First-principles data

We ran r2SCAN meta-GGA on Sc on AlGaN2(0001) and found that its energy per unit interface area is -4.94 J m⁻².
We ran a dielectric-dependent hybrid + spin-orbit coupling on the interface of β-Al<sub>0.5</sub>In<sub>0.5</sub>GaO<sub>3</sub> with β-Al<sub>0.25</sub>In<sub>0.25</sub>Ga<sub>1.5</sub>O<sub>3</sub> (substrate: β-Ga<sub>2</sub>O<sub>3</sub>(010)) and found that its band offset CBM(β-Al<sub>0.25</sub>In<sub>0.25</sub>Ga<sub>1.5</sub>O<sub>3</sub>) − CBM(β-Al<sub>0.5</sub>In<sub>0.5</sub>GaO<sub>3</sub>) is 0.120 eV, its theoretical band gap E<sub>g</sub> of β-Al<sub>0.5</sub>In<sub>0.5</sub>GaO<sub>3</sub> is 4.691 eV and its theoretical band gap E<sub>g</sub> of β-Al<sub>0.25</sub>In<sub>0.25</sub>Ga<sub>1.5</sub>O<sub>3</sub> is 5.016 eV.